Calculated properties

[PBEsol+SOC] CdAg₂Ce (Fm3̄m, #225): magnetic moment per atom = 0.16 Bohr magnetons per atom
[WC] L10 PdMn (P4/mmm, #123): magnetic moment per atom = 0.00 Bohr magnetons per atom
[hybrid DFT (HSE06)] MnScGe (P6̄2m, #189): magnetic moment per atom = 1.30 Bohr magnetons per atom
[rSCAN] NiAl7 (Fm-3m), on the lattice of TiAl7: magnetic moment per atom = 0.00 Bohr magnetons per atom
[PBEsol+SOC] Mn₂SrSb₂ (P3̄m1, #164) (remark: not the ground state): magnetic moment per atom = 1.34 Bohr magnetons per atom
[hybrid DFT (HSE06)] Fe₂CaS₄ (I4/m, #87): magnetic moment per atom = 0.00 Bohr magnetons per atom
[DFT-LDA] Ni₃Co (R3̄m, #166), +2.4% biaxial strain in the (0001) plane: magnetic moment per atom = 0.87 Bohr magnetons per atom [measured: unstrained Co0.25Ni0.75 (alloy, Fm-3m): saturation moment per atom = 0.89 μB]
[TPSS] CrMnB₂ (Amm2, #38): magnetic moment per atom = 0.53 Bohr magnetons per atom